ordered Ga0.4Al0.6N (R3m, no. 160), neutral Ga vacancy (site 1 of 2), relative to the pure elements, supercell of 40 atoms; DFT-HSE06 (remark: doubtful: it includes the strain energy of another functional's geometry); ΔEf: 7.53 eV
Hf2CSe (R3m, no. 160); DFT-PBEsol; density of states N(E) averaged over approximately EF ± 0.4 eV: 0.166 states/eV per atom
stannite Cu2HgSnS4, Zn substituting for Hg, 1 in every 4 substituted; DFT-r2SCAN; lattice parameter a: 5.541 Å; unit cell dimension c: 10.92 Å; mean dopant–neighbour distance over the 4 closest atoms: 2.380 Å; lattice volume change on a per-atom basis: -1.819 %
(100)-oriented CsHO surface (Pnma, no. 62), 11.0 Å thick film; DFT-HSE06; surface energy σ: 0.18 J m⁻²